bare (10-10) facet of hexagonal wurtzite ZnO, surface Zn atom (bonded to 3 O, and to N of the adsorbate; 0.1 Å below the adsorbate-free surface's top heavy atom; one of 2 alike) beside the adsorbed product of the step Hf(NEtMe)4 → Hf(NEtMe)3* + NEtMe*, adsorbed at a surface density of 0.75 × 10¹⁴ per cm² by HSE06 ΔSCF on r2SCAN+rVV10 geometries (remark: its lab check passed, but had no case like this; the product may have lower forms) → Zn 2p3/2 chemical shift referenced to the substrate's own Zn 2p3/2 line 0.37 eV
Si2N2O (Cmc21), Sb on Si's site, in its lowest form at each charge by HSE06 (remark: the supercell may bias an open shell's anisotropy; not checked against measurements) → biaxial strain coefficient of the formation energy, (001) plane, tensile strain positive, charge state q = 0 -192 meV/%, dE_f/dε (uniaxial stress ∥ [100], tensile ε > 0, q = 0) -112 meV/%
N vacancy in the near-interface region of Si3N4 on polar-face GaN, depth 4.0 Å in a-Si3N4 from interface 2 with the N face (000-1) of GaN, site with 3 Si neighbours by HSE06 (remark: one site in one model; this method missed its lab check) → U_eff = E(q+1) + E(q−1) − 2E(q) at q = +1 2.48 eV
SiH2F on Co/Si-terminated CoSi(100) by RPBE//rev-vdW-DF2 (remark: the same calculation in rev-vdW-DF2 missed its lab check) → reaction energy to form it from the gases HF, SiH4 and H2 -1.73 eV
isolated neutral Fe–Re atom pair, lowest electronic state found, relative to the separated-atom limit by scalar-relativistic MP2 (remark: not checked against measurements; lacks spin-orbit coupling, which matters here; less sure, as one determinant describes the pair poorly; far from CCSD(T), as second order isn't enough) → pair interaction energy at an interatomic distance of 1.6 Å -0.793 eV
amorphous MoO3, OH coverage 4.1 nm⁻² (native MoOx model), reaction O-H* + MoOF4 → O-MoF4(OH)*, A = 1.46 nm², P = 10 Pa by transition-state theory on optB88-vdW//r2SCAN+rVV10 (remark: r2SCAN+rVV10 missed its lab check on sticking probabilities; an upper limit; from a constrained structure, not a true saddle; one patch of a glass that a learned potential made; the product can fall back, so it assumes a further step that takes 1 s; with estimated vibrations) → log10(net TOF / s⁻¹) at 150 °C, without competing reactions -11.3, log10(net TOF / s⁻¹) at 250 °C, without competing reactions -11.7, log10(net TOF / s⁻¹) at 350 °C, without competing reactions -11.9, log10(net TOF / s⁻¹) at 450 °C, without competing reactions -12.0
product complex of the gas-phase ligand exchange Ru(CH3)Cp(CO)2 + AlH3 → RuHCp(CO)2 + AlH2(CH3), S = 0 by r2SCAN-D4//ωB97X-D3(BJ) (remark: not checked against measurements) → ΔH_298 with respect to the isolated reactants -127.7 kJ/mol
the gas-phase dissociative ionization e⁻ + WF5(OSiMe3) → WF5 + OSiMe3⁺ (rearranged) + 2 e⁻ by r2SCAN-D4//ωB97X-D3(BJ) (remark: not checked against measurements) → 0 K thermochemical threshold energy 11.02 eV